First-principles data

C16H26NiO2S4 in P-1, triclinic by r2SCAN+rVV10 => electron mass (at 6° from a) 6.0 m_e, electron mass (at 17° from [111]) 20 m_e
Ti2NbP in Pnma, orthorhombic by r2SCAN => colour CIELAB (L*) 79, colour CIELAB (a*) 1, colour CIELAB (b*) 0.00, colour CIELAB (C*) 1
NaTaS6 in Cc, monoclinic by r2SCAN => quadrupole coupling size (Ta) 760 MHz, highest NQR line (Ta) 157 MHz
α-Lu2Si2O7 by r2SCAN => energy above hull 31 meV/atom, cohesive energy 6.90 eV/atom, density 6.78 g/cm³; vs observed: Lu2Si2O7 (type C (monoclinic), C2/m): density 6.1 g/cm³ (powder, X-ray density)